DFT results

Crystal, Space group, System, Theory, Remark, Specific surface energy [J m⁻²]
Co3B(021) slab, "Pnma, #62", -, r²SCAN, -, 2.70
Fe3Al2Si4, Cmcm, "(130) surface, no spin", r²SCAN, -, 2.19
CdBe4Te5(21-1) slab, "C2, #5", -, r²SCAN+rVV10, -, 0.50
SrAgCuGeS4, I-4, (001) surface, r²SCAN+rVV10, may be polar, 1.19